Calculated properties

compound & symmetry & case & functional & result \\
\hline
sphalerite ZnTe & - & Ca$_{\mathrm{Zn}}$ & r²SCAN+rVV10 & calcium Bader net charge at a total defect charge of 0 1.42 e \\
α-As$_2$Te$_3$ & C2/m, no. 12 & Ca$_{\mathrm{As}}$, Wyckoff position 4i, 3-fold coordinated by Te, average bond length 2.67 Å & r²SCAN+rVV10 & calcium Bader net charge at a total defect charge of +1 1.47 e; calcium Bader net charge at a total defect charge of -1 1.41 e \\